Calculated properties

With DFT-r2SCAN, we obtain for N on P's site at the B core of the 30° Shockley partial in BP [F-43m] (Burgers vector 1/6⟨112⟩, line along ⟨110⟩, glide plane (111), core structure: glide set, with its core atoms paired along the line, one defect per 12.8 Å of line) a N nearest-neighbour distance at the dislocation core (q = 0) of 1.64 Å, a Löwdin atomic charge of N at the dislocation core (defect charge state 0) of -0.28 e, a lowest-energy site to core center distance (q = 0) of 5.2 Å and a percentage excess in Voronoi volume, in the pristine core, at its preferred site in charge state 0 of -3.7 %.
Calculations on interstitial N at the C core of the basal 90° Shockley partial in SiC [P6_3mc] (4H polytype, Burgers vector 1/3⟨1-100⟩, line along ⟨11-20⟩, glide plane (0001), core structure: glide set, with the double-period reconstruction, one defect per 12.3 Å of line) with DFT-r2SCAN yield a nearest-neighbour distance of N in the bulk, charge state 0 of 1.38 Å, a Löwdin charge of N in the bulk, charge state 0 of -0.73 e, a m_Hirshfeld(N) in the bulk, q = 0 of 0.10 μ_B and a defect-induced volume change upon relaxation in the bulk, charge 0 of 11.5 Å^3.